At the HISS level, the V_O + 2H defect close to the orthorhombic Hf0.5Zr0.5O2(100)/amorphous SiO2 interface (within non-crystalline SiO2, 0.6 Å from interface no. 1) (remark: one site in one model; the passivant doesn't stay bonded at the defect; includes a wider rearrangement of the stack; the same calculation in HSE06 missed its lab check) shows an E_t − E_V (+4/+2, o-Hf0.5Zr0.5O2) of 3.66 eV.